DFT results

[r2SCAN+rVV10] Pt(111)/w-Al₀.₆₇Sc₀.₃₃N(0001)/Pt(111) capacitor in short circuit, 8 cation planes thick, ordered alloy with zigzag chains of the rarer cation, fcc Pt strained to fit the film, abrupt single-domain model, with 1/3 N removed and 1/3 O added for each outermost cation at its top interface, polarized toward the top interface, planes counted from the interface that the polarization points away from (remark: not checked against measurements): layer-projected DOS at the Fermi energy, cation layer 7 = 0.0028 per eV per cation, layer-projected DOS at the Fermi energy, cation layer 8 = 0.022 per eV per cation
[r2SCAN+rVV10] a shorted capacitor of wurtzite AlN (0001) between Cu(110) electrodes, 8 cation planes thick, fcc Cu strained to fit the film, abrupt single-domain model, planes counted from the interface that the polarization points away from (remark: not checked against measurements): layer-projected DOS at the Fermi energy, cation layer 7 = 0.0061 per eV per cation, layer-projected DOS at the Fermi energy, cation layer 8 = 0.029 per eV per cation
[r2SCAN+rVV10] wurtzite-phase ZnO (0001) layer between two grounded Nb-terminated NbN (111) contacts, 8 cation planes thick, rock-salt NbN strained to fit the film, single domain, planes counted from the interface that the polarization points away from (remark: not checked against measurements; an interface reacted): layer-projected DOS at the Fermi energy, cation layer 7 = 0.051 per eV per cation, layer-projected DOS at the Fermi energy, cation layer 8 = 0.17 per eV per cation
[r2SCAN+rVV10] ferroelectric Pca2_1 Hf₀.₅Zr₀.₅O₂(001) film sandwiched between Ti-terminated TiN(111) electrodes under short-circuit conditions, 8 cation planes thick, ordered alloy, rock-salt TiN strained to fit the film, abrupt single-domain model, polarization counted from cubic fluorite, polarized from bottom to top, with one O vacancy between cation planes 5 and 6 from the bottom, on a site that is fourfold in the bulk, one per 79 Å², neutral cell, planes counted from the interface that the polarization points away from (remark: not checked against measurements; the film became distorted at an interface): layer-projected DOS at the Fermi energy, cation layer 7 = 0.063 per eV per cation, layer-projected DOS at the Fermi energy, cation layer 8 = 0.33 per eV per cation
[r2SCAN+rVV10] shorted metal-ferroelectric-metal structure of Pca2_1 Hf₀.₅Zr₀.₅O₂(001) with Mo(110) as top and bottom electrodes, 8 cation planes thick, ordered alloy, bcc Mo strained to fit the film, abrupt single-domain model, polarization counted from cubic fluorite, polarized from bottom to top, with one O vacancy between cation planes 5 and 6 from the bottom, on a site that is threefold in the bulk, one per 79 Å², neutral cell, planes counted from the interface that the polarization points away from (remark: not checked against measurements; the defect is spread over several sites): layer-projected DOS at the Fermi energy, cation layer 7 = 0.013 per eV per cation, layer-projected DOS at the Fermi energy, cation layer 8 = 0.17 per eV per cation
[r2SCAN+rVV10] P4mm PbTiO₃(001) ferroelectric capacitor with VO₂-terminated SrVO₃(001) top and bottom electrodes in short circuit, 17 cation planes thick, ending in PbO, cubic perovskite SrVO3 strained to fit the film, abrupt single-domain model, planes counted from the interface that the polarization points away from (remark: not checked against measurements): layer-projected DOS at the Fermi energy, cation layer 7 = 1.8e-05 per eV per cation, layer-projected DOS at the Fermi energy, cation layer 8 = 9.7e-05 per eV per cation, layer-projected DOS at the Fermi energy, cation layer 9 = 0.00016 per eV per cation, layer-projected DOS at the Fermi energy, cation layer 10 = 0.0077 per eV per cation, layer-projected DOS at the Fermi energy, cation layer 11 = 0.0012 per eV per cation, layer-projected DOS at the Fermi energy, cation layer 12 = 0.14 per eV per cation
[r2SCAN+rVV10] TiC(001)/P4mm-KNbO₃(001)/TiC(001) capacitor under short-circuit boundary conditions, 16 cation planes thick, ending in NbO2 below and KO above, rock-salt TiC strained to fit the film, abrupt single-domain model, polarized away from the top interface, planes counted from the interface that the polarization points away from (remark: not checked against measurements; the electrode is strained by up to 8.1%): layer-projected DOS at the Fermi energy, cation layer 7 = 0.00044 per eV per cation, layer-projected DOS at the Fermi energy, cation layer 8 = 0.046 per eV per cation, layer-projected DOS at the Fermi energy, cation layer 9 = 0.0013 per eV per cation, layer-projected DOS at the Fermi energy, cation layer 10 = 0.12 per eV per cation, layer-projected DOS at the Fermi energy, cation layer 11 = 0.0027 per eV per cation, layer-projected DOS at the Fermi energy, cation layer 12 = 0.22 per eV per cation
[r2SCAN+rVV10] W(110)/w-GaN(0001)/W(110) capacitor in short circuit, 8 cation planes thick, bcc W strained to fit the film, single domain, planes counted from the interface that the polarization points away from (remark: not checked against measurements; an interface reacted): layer-projected DOS at the Fermi energy, cation layer 7 = 0.018 per eV per cation, layer-projected DOS at the Fermi energy, cation layer 8 = 0.066 per eV per cation
[r2SCAN+rVV10] wurtzite-phase GaN (0001) layer between two grounded Nb-terminated NbN (111) contacts, 8 cation planes thick, rock-salt NbN strained to fit the film, single domain, planes counted from the interface that the polarization points away from (remark: not checked against measurements; an interface reacted): layer-projected DOS at the Fermi energy, cation layer 7 = 0.046 per eV per cation, layer-projected DOS at the Fermi energy, cation layer 8 = 0.16 per eV per cation
[r2SCAN+rVV10] shorted Hf₀.₅Zr₀.₅O₂-based FeCAP (Pca21 phase, (001) orientation) with W(001) electrodes, 8 cation planes thick, ordered alloy, bcc W strained to fit the film, abrupt single-domain model, polarization counted from cubic fluorite, planes counted from the interface that the polarization points away from (remark: not checked against measurements; the electrode is strained by up to 5.2%): layer-projected DOS at the Fermi energy, cation layer 7 = 0.012 per eV per cation, layer-projected DOS at the Fermi energy, cation layer 8 = 0.23 per eV per cation
[r2SCAN+rVV10] polar orthorhombic ZrO₂(001) thin film (space group Pca2_1) with nickel-terminated NiSi₂(001) top and bottom electrodes shorted together, 8 cation planes thick, fluorite-type NiSi2 strained to fit the film, abrupt single-domain model, polarization counted from cubic fluorite, planes counted from the interface that the polarization points away from (remark: not checked against measurements; the electrode is strained by up to 5.8%): layer-projected DOS at the Fermi energy, cation layer 7 = 0.0051 per eV per cation, layer-projected DOS at the Fermi energy, cation layer 8 = 0.065 per eV per cation
[r2SCAN+rVV10] shorted metal-ferroelectric-metal structure of Pca2_1 HfO₂(001) with Rh(111) as top and bottom electrodes, 8 cation planes thick, fcc Rh strained to fit the film, abrupt single-domain model, polarization counted from cubic fluorite, planes counted from the interface that the polarization points away from (remark: not checked against measurements; the electrode is strained by up to 5.8%): layer-projected DOS at the Fermi energy, cation layer 7 = 0.0060 per eV per cation, layer-projected DOS at the Fermi energy, cation layer 8 = 0.084 per eV per cation
[r2SCAN+rVV10] ferroelectric Pca2_1 ZrO₂(001) film sandwiched between N-terminated MoN(0001) electrodes under short-circuit conditions, abrupt single-domain model, 8 cation planes across the film, NiAs-type MoN lattice-matched to the film by strain, polarization (cubic fluorite reference) pointing toward higher plane numbers (remark: not checked against measurements; the electrode is strained by up to 7.6%; an electrode reconstructed): layer-projected DOS at the Fermi energy, cation layer 7 = 0.0017 per eV per cation, layer-projected DOS at the Fermi energy, cation layer 8 = 0.021 per eV per cation
[r2SCAN+rVV10] wurtzite-phase Al₀.₇₅Sc₀.₂₅N (0001) layer between two grounded Si-terminated NiSi₂ (111) contacts, 8 cation planes thick, ordered alloy with zigzag chains of the rarer cation, fluorite-type NiSi2 strained to fit the film, abrupt single-domain model, planes counted from the interface that the polarization points away from (remark: not checked against measurements): layer-projected DOS at the Fermi energy, cation layer 7 = 0.0024 per eV per cation, layer-projected DOS at the Fermi energy, cation layer 8 = 0.019 per eV per cation